| formula | space group | case | theory | density of states N(E) averaged over approximately E$_{F}$ ± 0.4 eV [states/eV per atom] |
|---|---|---|---|---|
| CoRuIrMgC | Pmm2, no. 25 | (4,4) superlattice | HSE03 | 0.389 |